Simulation summary

Compound; Space group; Method; Result
In2 O3 Si1; #62; r²SCAN; "density 4.46 g/cm³; energy above competing phases 84 meV/atom; cohesive energy 4.95 eV/atom; states at Fermi level 0.03 per eV per atom"
Ca1 N12 Na1 Ni2 Ti8; #51; r²SCAN; "shear modulus 84 GPa; Young's modulus 223 GPa"
O3 Sn2 V1; #2; r²SCAN+U+rVV10; "density 5.76 g/cm³; states at Fermi level 0.143 per eV per atom"
Al2 O6 Ru1; #136; r²SCAN; volume 9.4 Å³ per atom
Cr1 Mo1 N4 Sc2; #1; r²SCAN; lead of the best altermagnetic order over the best other -1.0 meV per magnetic atom
Mo1 N2 Sn1; #46; r²SCAN+rVV10; volume 14.0 Å³ per atom
F6 Nb1 Zn1; #102; r²SCAN; calculated band gap 0.88 eV
Cu2 O4 Zn1; #227; r²SCAN+U; "gain of the lowest order found, collinear or not, over the try's own 0.9 meV per magnetic atom; gain of a non-collinear order with the crystal held 0.9 meV per magnetic atom; gain of a non-collinear order over the lowest collinear one 0.9 meV per magnetic atom; lead of the lowest order, collinear or not, over parallel spins 1 meV per magnetic atom"
Ba2 Sb2 Te5; #19; HSEsol; net magnetic moment 0.00 μB per atom
NiPd3S; R-3c; r²SCAN; formation energy -0.18 eV per atom
Ba4Zn3Fe2Si3O16; P21; r²SCAN; volume 14.9 Å³ per atom
Cu1 La2 Mn1 O2 P1 Te1; #129; r²SCAN; "density 6.29 g/cm³; energy above competing phases 51 meV/atom; cohesive energy 5.44 eV/atom"